DFT results

compound  system  functional  remark  result
gaseous W(N2)  name: (dinitrogen)tungsten  ωB97M-V//ωB97X-D3(BJ)  a ground state's spin is unsure  E_elec(S=3) − E_elec(S=2) 0.31 eV
β-Si3N4(0001) with surface densities of 6.0 nm⁻² OH and 6.0 nm⁻² NH, following replacement of 2.0 nm⁻² OH with Cl  simulation cell with a 1.50 nm² cross-section parallel to the surface  r2SCAN+rVV10  the starting surface has a lower form  vacuum potential energy step change from the unmodified surface, relative to the deep-slab potential -0.11 eV
Nb(110) bearing 3.3 terrace Br per nm²  etch step *NbBr2 + *Br → NbBr3(g) (the Nb is an adatom, and takes Br from the terrace), simulation cell with a 1.23 nm² cross-section parallel to the surface  rev-vdW-DF2//r2SCAN+rVV10  not checked against measurements; the open-shell product is less sure  overall activation barrier including product desorption (maximum energy increase from any state to a subsequent one) 5.57 eV
W(CO)6 adsorbed on Ir(111)-(2×2)-O with 0.25 ML O in fcc hollows  coverage 0.98 per nm², reacted: split into WC4O4 (on Ir and O) and 2 × CO (on Ir), 2 W-C bonds opened  r2SCAN+rVV10  not checked against measurements; other products may be lower  reactive chemisorption energy, gas-phase reference (negative = exothermic) -4.51 eV
an isolated pair of neutral Sr and Bi atoms  lowest electronic state found, relative to the separate atoms  scalar-relativistic MP2  not checked against measurements  interaction energy ΔE_int at 1 Å 297.3 eV
the gas-phase ion-pair formation e⁻ + SiH2Et2 → SiH2Et⁻ + C2H5⁺ + e⁻  -  CCSD(T)//ωB97X-D3(BJ)  not checked against measurements  thermochemical threshold at 0 K 10.51 eV
MoOI* → MoI* + O* on Mo(321)  -  harmonic transition-state theory on rev-vdW-DF2  this method missed its lab check on barriers  log10(k_1/s⁻¹), forward step, T = 200 °C 6.0; log10(k_1/s⁻¹), forward step, T = 300 °C 7.2; log10(k_1/s⁻¹), forward step, T = 400 °C 8.0; log10 of the site-normalized backward rate constant in s⁻¹ at unit coverages, 300 °C 7.8
a-In–Ga–Zn–O with cation ratio In:Ga:Zn = 10:1:1  O atom (bonded to 2 In and 1 Ga at 1.88 to 2.40 Å), no defects, quench #4  DFT (r2SCAN)  such values missed their lab check; a learned potential made the glass  electric quadrupole coupling constant C_Q of the O-17 nucleus 3.64 MHz; quadrupolar asymmetry parameter η_Q 0.55
clean anatase TiO2(101) surface  ordered monolayer of the carboxylic acid C9H18O2 (R-COOH → RCOO* + H*, R = octyl, H* on a surface anion), packing density 2.58 molecules/nm², 1 per supercell  rev-vdW-DF2  this kind of calculation missed its lab check; such tilts were far too large  tail-group tilt (from surface normal) 64 degrees
fluorinated α-Al2O3(0001), with 15.3 F per nm²  ligand transfer F* + AlCl(CH3)2 → Cl* + AlF(CH3)2, which hands Cl to a top Al atom (originally bonded to 3 O and 3 F; already with 2 Cl in place of as many F), 1.37 nm² cell  r2SCAN+rVV10  a surface atom is also pulled from its site; the product has a lower form  bond distance of the new Cl–Al bond in the final state 2.08 Å
clean (110) surface of RuAl  Cl atom (in Cl3OW; bonded to W, and to Al and 2 Ru of the surface) of reacted WOCl4 (split into Cl3OW (on Al and Ru) and Cl (on Al and Ru)), at a coverage of 1.00/nm²  r2SCAN ΔSCF on r2SCAN+rVV10 geometries  not checked against measurements; other products may be lower  Cl 2p3/2 core-electron binding energy shift (ΔCEBE) relative to Cl bound to W in an isolated WOCl4 molecule once the adsorbate-free substrate's work function is added -2.32 eV; initial-state contribution to the Cl 2p3/2 core-level shift relative to Cl bonded to W in gas-phase WOCl4, with the work function of the adsorbate-free surface added 0.39 eV; final-state relaxation contribution to the Cl 2p3/2 chemical shift from chlorine bonded to tungsten in the free WOCl4 molecule, vacuum-referenced by adding the adsorbate-free surface's work function -2.71 eV
amorphous SiO2 surface bearing 4.1 OH per square nanometer  etch step (*O)2Si(OH)2 + H2O(g) → (*O)Si(OH)3 + *OH (H2O breaking the Si-O back bond, with a neighbouring group of the surface as the proton's relay; once the site has reacted with 1 H2O), scission of the 1.64 Å bond at the Si with starting Si-O bonds of 1.62, 1.63, 1.63 and 1.64 Å, in-plane cell area 1.45 nm²  r2SCAN+rVV10  this method missed its lab check on barriers; one patch of a glass that a learned potential made; one site of one small amorphous model; the surface is metastable, as it has a lower form  activation barrier relative to the adsorbed reactants 2.28 eV; TS energy relative to isolated reactants 1.49 eV; E_a (reverse) 1.74 eV